According to r²SCAN, monoclinic BiCu2F6 in C2/m has an incompressibility of 59 GPa.
According to r²SCAN, skutterudite SrPt4Ge12 has an incompressibility of 111 GPa.
According to r²SCAN, tetragonal La5Al3 in I4/mcm has an incompressibility of 39 GPa.
At the r²SCAN level, orthorhombic Sc2Ag in Pnma shows an incompressibility of 75 GPa.
At the r²SCAN level, tetragonal Ca2ZnN2 in I4/mmm shows an incompressibility of 88 GPa.
At the r²SCAN level, tetragonal LaRh4As3 in P4/mmm shows an incompressibility of 128 GPa.
According to r²SCAN, cubic Y6Al2CN in Fm-3m has an incompressibility of 89 GPa.
According to r²SCAN, tetragonal MoNi2Zn in P4/mmm has an incompressibility of 209 GPa.
At the r²SCAN level, Mn2FeZn in P4mm shows an incompressibility of 90 GPa.
According to r²SCAN, rhombohedral Ga2AlSn in R-3m has an incompressibility of 58 GPa.
At the r2SCAN+rVV10 level, monoclinic C6H18SSi2 in C2/c shows an incompressibility of 7 GPa.
At the r²SCAN level, orthorhombic SrCaB2O5 in Pbca shows an incompressibility of 79 GPa.